Simulation summary

InGa4P2Sb3 (R3m) was studied in AM05 (remark: doubtful: it includes the strain energy of another functional's geometry), where its formation energy equals -0.17 eV per atom. Within MACE-MPA-0 (machine-learned potential), TaCoIrAl (Pmmm) (remark: without LO-TO splitting) is found to have a highest zone-center phonon frequency of 343 cm⁻¹.